First-principles data

Calculations on the reaction Ru(EtCp)2 → C14H17Ru* + H* (by C-H scission; Ru(EtCp)2 = bis(ethylcyclopentadienyl)ruthenium) at a full inhibitor layer of methanethiol (bound by MeSH → CH3S* + ½ H2; 6.1 per nm²) on clean (111) surface of copper (in-plane cell area 1.48 nm², pressure of the gas 10 Pa) with transition-state theory on r2SCAN+rVV10 (remark: not checked against measurements; a surface atom is drawn up, over an unknown barrier; an unconfirmed saddle; with estimated vibrations) yield a log10(k_rev/s⁻¹) at 250 °C of 6.5.
Calculations on diffusion of the interstitial Cu along the Σ13 (510)[001] symmetric tilt grain boundary in rock-salt TiN with PBEsol (remark: not checked against measurements) yield an energy change on moving the defect from bulk TiN to the boundary (negative if energetically favourable) of -7.40 eV.
Calculations on Mo [Im-3m] (under a constant hydrostatic tension of 2 GPa, in tension along [111], other stresses relaxed, stress and strain counted from the hydrostatic state) with r2SCAN (remark: past the first instability in r2SCAN) yield a smallest molybdenum–molybdenum separation at maximum stress between atoms that were neighbours at zero strain of 2.67 Å and a longest Mo–Mo bond length at peak stress (bonds as defined in the unstrained crystal) of 3.42 Å.
With rev-vdW-DF2//r2SCAN+rVV10, we obtain for the ligand transfer F* + SiHCl(CH3)2 → Cl* + SiHF(CH3)2, which hands Cl to a top Hf atom (originally bonded to 6 F) on HfF₄ in the amorphous phase (1.39 nm² supercell) (remark: r2SCAN+rVV10 missed its lab check on barriers; one site of one small amorphous model) an energy barrier from the adsorbed state of 0.57 eV, an energy of the transition state relative to the isolated reactants of -0.12 eV, an ETS − E_products(ads) of 0.66 eV and an overall barrier including desorption (largest rise from any state to a later one) of 0.64 eV.